First-principles data

Compound & Space group & System & Theory & Remark & Result \\
\hline
hexagonal zirconium (Zr) & P63/mmc & interstitial Fe (Fe_i) diffusion & RPBE on r2SCAN geometries & the same calculation in r2SCAN missed its lab check & highest saddle-point energy relative to the substitutional solute 0.43 eV \\
TaSi2 & P6222 & interstitial Os & RPBE on r2SCAN geometries & not checked against measurements & solution energy of Os relative to bulk Os 3.19 eV \\
the reaction WF6* + AlH2* → WF5* + AlH2F* on W(110) & - & - & RPBE//rev-vdW-DF2 & this method puts whole depositions too far uphill; an adsorbed state has a lower form, perhaps behind a barrier & reaction energy for separately adsorbed reactants and products -2.64 eV \\
elementary step CoCl2(ads) + H(ads) → CoCl(ads) + HCl(ads) on Si-terminated CoSi2(111) at a precoverage of 10.8 H nm⁻² & - & surface cell area 1.12 nm² & rev-vdW-DF2 & this method missed its lab check on clean surfaces' barriers; the layer rearranges into a higher form than its reference, and a lower one may exist; the clean surface's value is doubtful; the barrier may be too low, as DFT didn't follow the whole path & coverage-induced shift of the transition-state energy from its clean-surface value, both relative to the gas phase 0.47 eV \\
tetragonal niobium phosphide (NbP) & I41md & free-standing (100) nanofilm (thickness 1.84 nm), number of atomic layers N = 11 & DFT-r2SCAN & magnetic here, unlike the bulk, perhaps spuriously; functionals differ widely on its moments & density of states at the Fermi level 0.252 states/(eV atom) \\
aqueous conversion of [WO2(C3H3O4)2(H2O)] (distorted octahedral, singlet, ligand bound by 3 carboxyl O, protonated at carboxyl O ×2) to [WO2(C3H3O4)(C3H4O4)(OH)] (octahedral, singlet, ligand bound by 3 carboxyl O, protonated at carboxyl O ×3) & - & balanced by liquid water; ligand, in any protonation state: malonate & PBE0-D3(BJ)/SMD//B3LYP-D4 with no outer waters & not checked against measurements & standard free energy change ΔG° at 25 °C -12.9 kJ mol⁻¹ \\
amorphous Si2N2O surface bearing 1.7 NH2, 3.4 OH and 3.4 NH nm⁻² & - & Hf atom (bonded to 4 O, and to O of the surface) of intact adsorbed Hf(OMe)4, at a coverage of 0.85/nm² & r2SCAN ΔSCF on r2SCAN+rVV10 geometries & its lab check passed, but had no case like this; one small patch, and a learned potential made the glass; the surface is metastable, as it has a lower form; its calibration, in a metal, may not carry over; less sure for a transition metal in a compound & Hf 4f7/2 BE (vs. E_vac of the adsorbate-free surface, one-point calibration to experiment) 21.25 eV \\
O on N's site with added H near the interface of Al2O3 on GaN(0001) & - & 0.9 Å inside GaN from interface 1, Al2O3/GaN on the (0001) Ga face & DFT-HSE06 & one site in one model & spin-only total magnetic moment of the supercell, charge state +2 0.00 μB \\